Simulation summary

Compound, System, Theory, Remark, "E_th (thermochemical, 0 K) [eV]"
gas-phase dissociative electron attachment e⁻ + GeH(vinyl) → Ge(vinyl)⁻ + H, -, ωB97M-V//ωB97X-D3(BJ), not checked against measurements, 1.96
gas-phase dissociative electron attachment e⁻ + InBr3(PMe3) → InBr2(PMe3) + Br⁻, -, PBE0-D3(BJ)//ωB97X-D3(BJ), not checked against measurements, 0.23
electron-attachment-induced cleavage of vapor-phase CF2CFCF2 into neutral CF2CFCF and the atomic fluorine anion, parent molecule: pentafluoroallyl radical, ωB97M-V//ωB97X-D3(BJ), not checked against measurements, 0.99
dipolar dissociation (DD) of an isolated SiH2(NiPr2) molecule by electron impact to give SiH2⁻ and isomerized NiPr2⁺, -, B2GP-PLYP-D3(BJ)//ωB97X-D3(BJ), not checked against measurements, 7.03
the gas-phase dissociative ionization e⁻ + nPrNH2 → NH2CH2CH2 + CH3⁺ + 2 e⁻, parent molecule: propylamine, r2SCAN-D4//ωB97X-D3(BJ), -, 13.56
electron-impact ion-pair formation from gas-phase ScCl3(OH2) producing ScCl3⁻ and H2O⁺, -, CCSD(T)//ωB97X-D3(BJ), not checked against measurements, 12.11
gas-phase dissociative electron attachment e⁻ + AlMe3(NHMe2) → AlMe3⁻ + HNMe2, -, CCSD(T)//ωB97X-D3(BJ), not checked against measurements, 1.26
C2H3⁻ formation by dissociative electron capture in gaseous SiH2(vinyl) with loss of neutral SiH2, -, B2GP-PLYP-D3(BJ)//ωB97X-D3(BJ), not checked against measurements, 2.65
gas-phase dissociative electron attachment e⁻ + ZnCl(dmae) → ZnCl⁻ + dmae, dmae: 2-dimethylaminoethoxo, B2GP-PLYP-D3(BJ)//ωB97X-D3(BJ), not checked against measurements, 2.28
the gas-phase dissociative electron attachment e⁻ + SiH(SH) → SiH + SH⁻, -, B2GP-PLYP-D3(BJ)//ωB97X-D3(BJ), not checked against measurements, 1.57
the gas-phase ion-pair formation e⁻ + BiMe → Bi⁺ + CH3⁻ + e⁻, -, r2SCAN-D4//ωB97X-D3(BJ), not checked against measurements; an atom's spin-orbit lowering may be too small, 9.27
gas-phase DEA channel MoO2Cl2(OH2) + e⁻ → MoO2Cl(OH2)⁻ (as loosely bound fragments) + Cl, -, ωB97M-V//ωB97X-D3(BJ), not checked against measurements; a ground state's spin is unsure, 1.42
the gas-phase dissociative electron attachment e⁻ + MoCp2Cl → MoCp2 + Cl⁻, -, B2GP-PLYP-D3(BJ)//ωB97X-D3(BJ), not checked against measurements, 0.13
the gas-phase ion-pair formation e⁻ + TiCp(NH2)2 → Ti(NH2)2⁺ + Cp⁻ + e⁻, -, B2GP-PLYP-D3(BJ)//ωB97X-D3(BJ), not checked against measurements, 8.85
gas-phase dissociative ionization e⁻ + TaCl2(OEt) → TaCl(OEt) + Cl⁺ + 2 e⁻, -, B2GP-PLYP-D3(BJ)//ωB97X-D3(BJ), not checked against measurements; a ground state's spin is unsure, 17.65
gas-phase electron-impact dissociative ionization e + MoO2Cl → MoOCl⁺ + O + 2e, -, PBE0-D3(BJ)//ωB97X-D3(BJ), not checked against measurements, 14.35
gas-phase ion-pair formation e⁻ + imidazole → C3H3N2⁺ (SMILES C1=CN=C[N]1) + H⁻ + e⁻, -, ωB97M-V//ωB97X-D3(BJ), not checked against measurements, 12.84
gas-phase dissociative electron attachment e⁻ + BH2(SMe) → BH2 + SMe⁻, -, r2SCAN-D4//ωB97X-D3(BJ), not checked against measurements, 2.93
the gas-phase ion-pair formation e⁻ + (SiMe2OMe)2O → CH3OSi(CH3)OSi(CH3)2OCH3⁺ (rearranged) + CH3⁻ + e⁻, "parent molecule: 1,3-dimethoxytetramethyldisiloxane", ωB97M-V//ωB97X-D3(BJ), not checked against measurements, 8.72
gas-phase dissociative electron attachment e⁻ + TiMeCl3 → TiMeCl2⁻ + Cl, -, PBE0-D3(BJ)//ωB97X-D3(BJ), not checked against measurements, 2.64
the gas-phase dissociative ionization e⁻ + CH2C≡CH → CHCCH + H⁺ + 2 e⁻, parent molecule: propargyl radical, r2SCAN-D4//ωB97X-D3(BJ), not checked against measurements, 17.50
gas-phase dissociative electron attachment e⁻ + SnH3(SiMe3) → SnH2(SiMe3)⁻ + H, -, CCSD(T)//ωB97X-D3(BJ), not checked against measurements, 1.20
the gas-phase dissociative electron attachment e⁻ + TaH2Cl2 → TaHCl2 + H⁻, -, r2SCAN-D4//ωB97X-D3(BJ), not checked against measurements, 2.26
the gas-phase dissociative electron attachment e⁻ + SeCl(NCO) → Se(NCO) + Cl⁻, -, ωB97M-V//ωB97X-D3(BJ), not checked against measurements, -1.11